With DFT-PBEsol, we obtain for CsKSe (P4/nmm) an electron effective mass of 0.27 electron masses.
With rMS-RPBEl, we obtain for alpha-diplatinum silicide (+2% uniaxial strain along [001]) a density of states within about 0.2 eV of the Fermi level of 0.243 states/eV per atom, a mean Fermi velocity of 10.92 10⁵ m/s, a Drude plasma energy (mean over directions) of 7.331 eV, a Drude plasma energy (in the basal plane) of 6.125 eV, a Drude plasma energy (along c) of 9.283 eV and a resistivity times mean free path, ρλ (mean over directions) of 10.99 10⁻¹⁶ Ω m².
With DFT-r2SCAN, we obtain for cubic AlCuGa (F-43m) a lattice constant a of 5.719 Å, a density of 5.690 g/cm³, a mean distance to the nearest neighbour of 2.477 Å and a shortest distance from Cu to another atom of 2.477 Å.
With GFN1-xTB (tight binding), we obtain for monoclinic S<sub>8</sub>SnTi<sub>3</sub> (C2/m) (remark: doubtful: it relaxed to a cell whose proportions differ from the given one's by over 8%; without LO-TO splitting) a highest zone-center phonon of 368 cm⁻¹.
With DFT-r2SCAN, we obtain for rhombohedral CaNi<sub>2</sub>Si (R-3m) a density of states within about 0.2 eV of the Fermi level of 0.550 states/eV per atom, a mean Fermi velocity of 5.495 10⁵ m/s, a Drude plasma energy (mean over directions) of 5.844 eV, a Drude plasma energy (in the basal plane) of 6.969 eV, a Drude plasma energy (along c) of 2.306 eV and a resistivity times mean free path, ρλ (mean over directions) of 9.652 10⁻¹⁶ Ω m².
With DFT-r2SCAN, we obtain for monoclinic AlGaO<sub>2</sub>P<sub>2</sub>Zn<sub>2</sub> (Pc) a static dielectric constant of 12.0.
With PET-OMAD-S (machine-learned potential), we obtain for TaNb2Cu6In3 (Cmmm) a shear modulus (Hill average) of 43.50 GPa, a Young's modulus (Hill average) of 117.3 GPa, a Poisson's ratio (Hill average) of 0.348, a longitudinal speed of sound in a polycrystal of 4.349 km/s, a transverse speed of sound in a polycrystal of 2.100 km/s and an elastic Debye temperature of 282.9 K.
With PET-OMat-S (machine-learned potential), we obtain for orthorhombic ordered Zr<sub>0.5</sub>Ti<sub>0.5</sub>Ni<sub>3</sub> (Cmmm) a volume of 12.5 Å³ per atom.